[DD-PBE0 on HSE06 geometries] InGaZnO4 (space group P2/m), vacancy of Zn, Ga and Zn ordered in rows, charge -1, spin 1/2, about Cs symmetry, nucleus: In with 6 O at 2.14 to 2.21 Å, 3.98 Å from the atom with the most spin (remark: this charge is never the stable one; the isotropic part lacks core polarization): ¹¹⁵In isotropic hyperfine constant = -13.5 MHz, axial hyperfine parameter b for indium-115 (with A∥ = a + 2b) = -0.23 MHz
[r2SCAN on HSE06 geometries] cubic In₂O₃, Ca substituting for In (Ca_In), charge 0, spin 1/2, on the In site with 6 O at a mean 2.18 Å, about C1 symmetry, nucleus: In with 5 O at 2.08 to 2.21 Å, 2.53 Å from the atom with the most spin (remark: a lower, rearranged state exists; the isotropic part lacks core polarization): ¹¹⁵In isotropic hyperfine constant = -208 MHz, axial hyperfine parameter b for indium-115 (with A∥ = a + 2b) = -2.50 MHz